Simulation summary

Zr4NiZn3 (space group P4/mmm) was studied in r2SCAN, where its partial DOS of Zr 4d states at E_F per eV and Zr atom equals 0.60, its partial DOS of Ni 3d states at E_F per eV and Ni atom equals 0.60 and its partial DOS of Zn 3d states at E_F per eV and Zn atom equals 0.006. FeRh2Zn (space group Fm-3m) was studied in r2SCAN, where its partial DOS of Fe 3d states at E_F per eV and Fe atom equals 0.21, its partial DOS of Rh 4d states at E_F per eV and Rh atom equals 0.50 and its partial DOS of Zn 3d states at E_F per eV and Zn atom equals 0.013. Rh2Se3 (space group R-3c) was studied in r2SCAN, where its partial DOS of Rh 4d states at E_F per eV and Rh atom equals 0.076 and its partial DOS of Se 4p states at E_F per eV and Se atom equals 0.030. TlCu2S2 (space group I4/mmm) was studied in r2SCAN, where its partial DOS of Tl 6s states at E_F per eV and Tl atom equals 0.068, its partial DOS of Tl 6p states at E_F per eV and Tl atom equals 0.058, its partial DOS of Cu 3d states at E_F per eV and Cu atom equals 0.50 and its partial DOS of S 3p states at E_F per eV and S atom equals 0.68. Within r2SCAN+rVV10, Y6IrBi2 (space group P-62m) is found to have a partial DOS of Y 4d states at E_F per eV and Y atom of 0.54, a partial DOS of Ir 5d states at E_F per eV and Ir atom of 0.19, a partial DOS of Bi 6s states at E_F per eV and Bi atom of 0.009 and a partial DOS of Bi 6p states at E_F per eV and Bi atom of 0.071. Within r2SCAN, NbFeRh2 (space group P4/mmm) is found to have a partial DOS of Nb 4d states at E_F per eV and Nb atom of 0.40, a partial DOS of Fe 3d states at E_F per eV and Fe atom of 0.76 and a partial DOS of Rh 4d states at E_F per eV and Rh atom of 0.27. Within r2SCAN, Ba3Pt3Sn (space group Cmcm) is found to have a partial DOS of Ba 5d states at E_F per eV and Ba atom of 0.56, a partial DOS of Pt 5d states at E_F per eV and Pt atom of 0.36, a partial DOS of Sn 5s states at E_F per eV and Sn atom of 0.028 and a partial DOS of Sn 5p states at E_F per eV and Sn atom of 1.05. Within r2SCAN, VCr2Si (space group Ama2) is found to have a partial DOS of V 3d states at E_F per eV and V atom of 0.54, a partial DOS of Cr 3d states at E_F per eV and Cr atom of 0.76 and a partial DOS of Si 3p states at E_F per eV and Si atom of 0.085. Within r2SCAN, Ca2Ni3CuSn4 (space group P-4m2) is found to have a partial DOS of Ca 3d states at E_F per eV and Ca atom of 0.38, a partial DOS of Ni 3d states at E_F per eV and Ni atom of 0.52, a partial DOS of Cu 3d states at E_F per eV and Cu atom of 0.12, a partial DOS of Sn 5s states at E_F per eV and Sn atom of 0.037 and a partial DOS of Sn 5p states at E_F per eV and Sn atom of 0.45. Within r2SCAN, Ir2TiSn (space group I4/mmm) is found to have a partial DOS of Ir 5d states at E_F per eV and Ir atom of 0.11, a partial DOS of Ti 3d states at E_F per eV and Ti atom of 0.25, a partial DOS of Sn 5s states at E_F per eV and Sn atom of 0.003 and a partial DOS of Sn 5p states at E_F per eV and Sn atom of 0.070. Within r2SCAN, Zr2CrCo3 (space group R-3m) is found to have a partial DOS of Zr 4d states at E_F per eV and Zr atom of 0.63, a partial DOS of Cr 3d states at E_F per eV and Cr atom of 0.87 and a partial DOS of Co 3d states at E_F per eV and Co atom of 0.56. La3PTe2 (space group C2/m) was studied in r2SCAN+rVV10, where its partial DOS of La 5d states at E_F per eV and La atom equals 0.73, its partial DOS of La 4f states at E_F per eV and La atom equals 0.11, its partial DOS of P 3p states at E_F per eV and P atom equals 0.047, its partial DOS of Te 5s states at E_F per eV and Te atom equals 0.003 and its partial DOS of Te 5p states at E_F per eV and Te atom equals 0.066. Ti3ZnIn2 (space group P4/mmm) was studied in r2SCAN, where its partial DOS of Ti 3d states at E_F per eV and Ti atom equals 0.76, its partial DOS of Zn 3d states at E_F per eV and Zn atom equals 0.012, its partial DOS of In 5s states at E_F per eV and In atom equals 0.009 and its partial DOS of In 5p states at E_F per eV and In atom equals 0.10. Hf5NbRu4 (space group P4/mmm) was studied in r2SCAN, where its partial DOS of Hf 5d states at E_F per eV and Hf atom equals 0.33, its partial DOS of Nb 4d states at E_F per eV and Nb atom equals 0.99 and its partial DOS of Ru 4d states at E_F per eV and Ru atom equals 0.15. YPt4Ga2 (space group P42/mnm) was studied in r2SCAN, where its partial DOS of Y 4d states at E_F per eV and Y atom equals 0.40, its partial DOS of Pt 5d states at E_F per eV and Pt atom equals 0.25, its partial DOS of Ga 4s states at E_F per eV and Ga atom equals 0.052 and its partial DOS of Ga 4p states at E_F per eV and Ga atom equals 0.25. Within r2SCAN, YRh4ZnIn2 (space group P4/mmm) is found to have a partial DOS of Y 4d states at E_F per eV and Y atom of 0.15, a partial DOS of Rh 4d states at E_F per eV and Rh atom of 0.19, a partial DOS of Zn 3d states at E_F per eV and Zn atom of 0.010, a partial DOS of In 5s states at E_F per eV and In atom of 0.022 and a partial DOS of In 5p states at E_F per eV and In atom of 0.12.